Computed values

## Ga3BN3P (P3m1), neutral B-on-P antisite, 32-atom cell
PBEsol results
remark: doubtful: the moment doesn't fit the electron count, so bands are partly filled on this k-mesh
net spin magnetization integrated over the cell: 0.623 μ_B
largest on-site spin moment: 0.114 μ_B